Computed values

| crystal | symmetry | case | method | remark | result |
|---|---|---|---|---|---|
| Mo(110), with half a layer of O in threefold hollows (2×1) | - | simulation cell with a 1.12 nm² cross-section parallel to the surface | RPBE//r2SCAN+rVV10 | - | vacuum level relative to the Fermi level 4.89 eV |
| amorphous InGaZnO₄ with a low mass density of 4.75 g cm⁻³ | - | O atom (bonded to 1 Ga and 2 Zn at 1.80 to 2.11 Å), quenched structure 8, no defects | HSE06 on r2SCAN geometries | such values missed their lab check; a learned potential made the glass | ¹⁷O QCC (C_Q) 4.73 MHz |
| amorphous MgAl₂O₄ network | - | reaction Mg-O + H2O → Mg-OH + H-O of one molecule with one Mg-O bond, lowest identified by screening such bonds | rev-vdW-DF2 on r2SCAN+rVV10 geometries | the same calculation in r2SCAN+rVV10 missed its lab check on reaction energies; a learned potential made the glass; the search is unsure in glasses with a metal; includes a lasting rearrangement of the glass | ΔE_r with respect to the isolated gas molecule and the empty glass host (exothermic if < 0) -0.88 eV |
| solid In(CH2tBu)(acac)(Me) (CH2tBu has SMILES CC(C)(C)[CH2-]) | - | crystalline molecular solid, P21/c symmetry, primitive-cell Z = 4 | rev-vdW-DF2 | this method missed its lab check on differences between like compounds; probably too high, as the crystal has no thermal expansion or disorder | solid-to-vapor entropy change at 1 bar and 298 K 247 J/(mol K) |
| InP (indium(III) phosphide) | - | interstitial Ti atom (Tiᵢ) | r2SCAN+rVV10 with HSE06 band edges | a lower state may be missing; a further charge may be stable | q_max (stable charge states) 3 e; lowest stable charge state 0.00 e |
| beta-gallia | - | O self-interstitial (Oᵢ), charge +1, spin 1/2, about C1 symmetry, nucleus: O with 3 Ga at 1.84 to 1.94 Å, 2.54 Å from the atom with the most spin | r2SCAN on HSE06 geometries | - | ¹⁷O nuclear quadrupole coupling e²Qq/h 5.29 MHz; net spin within the atom's Voronoi cell 0.044 electrons |
| Au2 Ga1 Mg1 | P6₃/mmc | - | RPBE | not checked against measurements | G/A (ballistic) across (0001) 0.319 ×10¹⁵ S/m²; G/A (ballistic) across (101̄0) 0.594 ×10¹⁵ S/m²; G/A (ballistic) across (112̄0) 0.571 ×10¹⁵ S/m²; G/A (ballistic) across (101̄1) 0.562 ×10¹⁵ S/m²; ⟨G/A⟩ in the ballistic limit, averaged over all plane normals 0.509 ×10¹⁵ S/m² |
| monoclinic zirconium oxide | P2₁/c | Ge-O pair (Ge_Zr–Oᵢ), charge +2, on the O site with 3 Zr at 2.05 to 2.16 Å, atom: O with 1 O at 1.49 Å and 3 Zr at 2.31 to 2.74 Å, part of the defect | HSE06 ΔSCF on r2SCAN geometries | such values missed their lab check | O 1s BE shift referenced to the mean over O sites in the pristine host 2.50 eV |